| crystal | symmetry | case | theory | remark | result |
|---|---|---|---|---|---|
| Nb4SnC2P | P-6m2 | (11-20) face, thickness t = 6.5 Å | HSE06 | doubtful: it includes the strain energy of another functional's geometry | surface formation energy 2.42 J m⁻² |
| full-Heusler MnFe2Si | - | point defect Nb_Si, substitution level 1/8 | r²SCAN | doubtful | electronic density of states near the Fermi level (within about 0.4 eV) 0.634 states/eV per atom; spin polarisation of the electronic states near the Fermi level 82.91 %; net spin magnetic moment per cell 25 Bohr magnetons; largest atomic spin magnetic moment 2.845 Bohr magnetons |
| Bi3TaO7 | C222_1 | point defect Mo_Ta, substitution level 1/4 | SOGGA | doubtful: differences from other cells or methods may come from unequal k-meshes, smearings or other settings | largest atomic spin magnetic moment 0.700 Bohr magnetons |
| Nb3WV2C6 | Pm | - | HSE06 | - | electronic density of states near the Fermi level (within about 0.4 eV) 0.323 states/eV per atom |
| Cd2HgZn2S5 | Cm | (010) face, thickness t = 7.9 Å | r²SCAN | - | ionization potential 6.17 eV |
| Pu2O2S | P-3m1 | point defect V_S⁰, 30-atom cell, μ_i = μ_i(pure element) | TM | doubtful: it includes the strain energy of another functional's geometry | ΔE_f 4.61 eV |
| YHfCo4 | F-43m | point defect La_Y, substitution level 1/4 | PBEsol | doubtful: two programs disagree under PBEsol | substitutional energy 0.96 eV |
| CaAu6Zn6 | P6/mmm | neutral Zn vacancy, 39-atom cell | PBEsol | - | electronic density of states near the Fermi level (within about 0.4 eV) 0.333 states/eV per atom |
| TiCuAl | P-6m2 | (11-20) face, thickness t = 4.2 Å | vdW-DF-C09 | doubtful: it includes the strain energy of another functional's geometry | surface formation energy 2.20 J m⁻² |
| Sn4AsSeS2 | P2/m | I substituting for S (site 1 of 2), 1 in 8 | PBEsol | - | electronic density of states near the Fermi level (within about 0.4 eV) 0.339 states/eV per atom |
| Tl2ReBr6 | C2/m | sheet, layer count 2 | HSE06 | not the ground state | largest atomic spin magnetic moment 2.228 Bohr magnetons |
| La3AgAl3Ge2 | P-62m | - | SevenNet-0 (machine-learned potential) | - | G_VRH 9.35 GPa; VRH Young's modulus 26.61 GPa; elastic constant C11 57.75 GPa; elastic constant C12 52.60 GPa; elastic constant C13 55.75 GPa; elastic constant C33 96.47 GPa |
| A15 Cr3Rh | Pm-3n | - | LDA | - | electronic density of states near the Fermi level (within about 0.4 eV) 1.422 states/eV per atom |
| PdFe4Ni2 | P-1 | - | r²SCAN | - | volume 12.1 Å³ per atom |
| CsLiCd3O4 | Cm | - | PBEsol | - | a-axis lattice constant 12.09 angstrom; b-axis length 3.749 angstrom; c lattice constant 8.547 angstrom; mass per unit volume 6.349 g/cc; mean nearest-neighbour distance 2.194 angstrom; lattice parameter β (conventional cell) 133.0 degrees |
| ordered CdS0.5Se0.5 | I-42d | (110) face, thickness t = 6.3 Å | HSE06 | - | computed energy gap 2.50 eV |
| Ti2In5 | - | (100) film, film thickness ~10 Å | optB86b-vdW | doubtful: the cells may be in different spin or electronic states, so their differences needn't come from the stated change | electronic density of states near the Fermi level (within about 0.2 eV) 1.006 states/eV per atom |
| CsScS2 | R3m | - | r²SCAN | - | effective mass of electrons 0.64 m_e |
| CaLaAuSn | F-43m | point defect Sb_Sn, substitution level 1/8 | PBEsol+D3 | doubtful | net spin magnetic moment per cell 0.002 Bohr magnetons; largest atomic spin magnetic moment 0.000 Bohr magnetons |
| Ag2Cu | P4/nmm | (100) face, thickness t = 9.9 Å | PBEsol | - | vacuum work function 4.27 eV |
| PtSbTe | P2_13 | (001) face, thickness t = 6.5 Å | rMS-RPBEl | - | vacuum work function 4.50 eV |
| famatinite-type Cu3AsSe4 | - | point defect Rh_Cu (site 1 of 2), substitution level 1/12 | PBEsol | - | substitutional energy 0.49 eV |
| ordered Si0.5Ge0.3Sn0.2 | Imm2 | point defect V_Si⁰ (site 1 of 5), 30-atom supercell | PBEsol | - | computed E_gap (HOMO-LUMO) 0.000 eV |
| NaNiO6I | P312 | (11-20) face, thickness t = 9.9 Å | HSE06 | - | largest atomic spin magnetic moment 0.834 Bohr magnetons |